[band alignment in G0W0 (on r²SCAN's bands)] gahnite (zinc aluminate), (100) facet: G0W0 ionization potential of the most stable surface = 8.40 eV, G0W0 electron affinity = 1.14 eV
[r²SCAN+rVV10] IrSb16Si15Te48 [P1, #1] (remark: the magnetic order is undecided): net spin moment = 0.00 Bohr magnetons per atom
[r²SCAN+rVV10] Hf3Si [P42/n], (001) surface: specific surface energy = 2.34 J/m²
[the study of adsorption in BEEF-vdW (on RPBE's structures)] HfTi4N6 [Cmcm], (130) surface: Bayesian error estimate σ for the adsorption energy of hydrogen (BEEF-vdW) = 0.18 eV
[DFT (r2SCAN)] Hf6N5 [C2/m, #12], H interstitial defect: binding energy of an extra hydrogen atom to the host lattice = 0.15 eV, volume change on inserting one H atom = 0.0 Å^3, change in total magnetic moment of the cell on adding one H atom = 0.00 μ_B
[DFT (r2SCAN)] Cu8Ge3 [C2/m, #12]: incompressibility = 136 GPa
[DFT (r2SCAN)] Pa3Pd7P4 [C2/m]: net spin moment = 0.06 Bohr magnetons per atom
[r²SCAN+rVV10] EuBr3 (europium(III) bromide) [Cmcm, #63], (021) facet: specific surface energy = 0.22 J/m²
[DFT (r2SCAN)] AuZn4 [I4/m, #87]: cell volume per atom = 14.6 Å³/atom
[DFT (r2SCAN)] LiYZn17 [R3m, #160]: shear modulus = 45 GPa, elastic modulus = 116 GPa
[DFT (r2SCAN)] YPd8(301) surface [I4/mmm, #139] (remark: on (301), with the saddle 0.70 eV below the gas): DFT-r2SCAN reaction barrier for H2S dissociation starting from the free molecule and clean surface = 0.00 eV
[DFT (r2SCAN)] La2MgSi2 [P4/mbm], (110) surface: work function φ = 3.09 eV